Calculated properties

O interstitial near the amorphous HfO2/amorphous SiO2 interface, 1.8 Å into the amorphous HfO2 from interface 2, bonded to 4 Hf at charge +2, bonded to 2 Hf + 1 Si at charge -2
functional: r2SCAN meta-GGA
remark: one site in one model; a metastable level in HSE06; includes a wider rearrangement of the stack; the defect moves or rebonds away from this site; not converged with the cell's size; its depth differs with its charge; the same calculation in HSE06 missed its lab check
-1/-2 CTL referenced to the VBM of amorphous HfO2: 0.49 eV

oxygen vacancy (V_O) close to the interface between amorphous HfO2 and amorphous Al2O3, at a depth of 1.7 Å in amorphous HfO2 from interface 2, with 1 Al and 2 Hf nearest neighbors
functional: TASK
remark: one site in one model; a metastable level in HSE06; the glass itself may hold the carrier; includes a wider rearrangement of the stack; the carrier is trapped on other atoms nearby; not converged with the cell's size; the same calculation in HSE06 missed its lab check
+1/-1 CTL referenced to the VBM of amorphous HfO2: 4.60 eV